K3NaSe2 (P-4m2) by optB88-vdW -> volume 35 Å³/atom
TiTaMo$_2$O$_6$ (No. 146) by PBEsol -> density of states within about 0.2 eV of the Fermi level 0.698 states/eV per atom
Ti$_3$Se$_2$Te$_4$ (No. 164) by r²SCAN+D3(BJ) -> density of states within about 0.2 eV of the Fermi level 0.406 states/eV per atom, shear modulus (Hill average) 22.89 GPa, Young's modulus (Hill average) 55.95 GPa, elastic constant C11 94.98 GPa, elastic constant C12 22.16 GPa, elastic constant C13 15.34 GPa
Ga2S3 (Cmc21) by LDA -> calculated band gap 1.5 eV; vs experiment: Ga2S3 (Cc): band gap = 2.8 eV
BaAlInO4 (P63) by r²SCAN+D3(BJ) -> mean electron effective mass 0.43 m_e
anatase hafnium dioxide (No. 141), at 6 GPa by r2SCAN -> lowest optical phonon at the zone centre (negative if imaginary) 122.8 cm⁻¹, mean lattice thermal conductivity at 300 K 15.21 W/(m K), lattice thermal conductivity across the c axis at 300 K 19.24 W/(m K), lattice thermal conductivity along the c axis at 300 K 7.167 W/(m K), mean lattice thermal conductivity at 300 K with a single isotope of each element 15.27 W/(m K); vs experiment: HfO2 (phase not stated) at ambient pressure: thermal conductivity = 1.7 W/(m K), thermal conductivity = 1.73 W/(m K) (ceramic)
BeZnS$_2$ (No. 156) by HSE06 -> calculated band gap 4.2 eV
In$_2$SeBr$_6$ (No. 87) by HSE06 -> formation energy -0.4 eV/atom